First-principles data

DD-PBE0 + transition-state theory with r2SCAN prefactors predicts that interstitial H in amorphous In-Ga-Zn oxide (In:Ga:Zn = 3:1:2) (168-atom sample no. 4) (remark: a learned potential made the glass; the activation energy is too high, to judge by measurements) has a log10 of the diffusivity's Arrhenius prefactor in cm²/s (charge +1, 100 to 400 °C) of -1.0.
HSE06 (relaxed in HSE06) + transition-state theory with r2SCAN prefactors gives V_O defect in amorphous In-Zn oxide, In/Zn = 1/3 (model 2 (153 atoms/cell)) (remark: a learned potential made the glass; not checked against measurements) a log10 of the diffusivity's Arrhenius prefactor in cm²/s (charge +2, 100 to 400 °C) of -0.7.
DD-PBE0 + transition-state theory with r2SCAN prefactors gives H interstitial in amorphous In-Zn-O (In:Zn = 1:2) (model 6 (156 atoms/cell)) (remark: a learned potential made the glass; the activation energy is too high, to judge by measurements) a log10 of the diffusivity's Arrhenius prefactor in cm²/s (charge +1, 100 to 400 °C) of -0.5.
HSE06 + transition-state theory with r2SCAN prefactors gives H interstitial in amorphous In-Ga-O (In:Ga = 1:1) (model 6 (180 atoms/cell)) (remark: a learned potential made the glass; the activation energy is too high, to judge by measurements) a log10 of the diffusivity's Arrhenius prefactor in cm²/s (charge +1, 100 to 400 °C) of -1.4.
r2SCAN + transition-state theory predicts that H interstitial in amorphous Ga-Zn-O (Ga:Zn = 1:5) (model 1 (150 atoms/cell)) (remark: a learned potential made the glass; the activation energy is too high, to judge by measurements) has a log10 of the diffusivity's Arrhenius prefactor in cm²/s (charge +1, 100 to 400 °C) of -0.6.
HSE06 + transition-state theory with r2SCAN prefactors gives interstitial H in amorphous InGaZnO4 of low density (5.53 g/cm³) (168-atom sample no. 8) (remark: a learned potential made the glass; the activation energy is too high, to judge by measurements) a log10 of the diffusivity's Arrhenius prefactor in cm²/s (charge +1, 100 to 400 °C) of -1.2.
HSE06 + transition-state theory with r2SCAN prefactors gives interstitial H in amorphous In-Ga-Zn oxide (In:Ga:Zn = 4:1:1) (174-atom sample no. 4) (remark: a learned potential made the glass; the activation energy is too high, to judge by measurements) a log10 of the diffusivity's Arrhenius prefactor in cm²/s (charge +1, 100 to 400 °C) of -0.7.